Calculated properties

Calculations on titanium atom replacing aluminum at the Σ3 [1-10](111) symmetric tilt grain boundary in NiAl of CsCl type (substitutional at an Al site 1.8 Å from the GB plane, one solute per 0.57 nm²) with r2SCAN (remark: not checked against measurements) yield an energy of the segregated solute minus that of the solute on a substitutional site in bulk NiAl of -0.36 eV.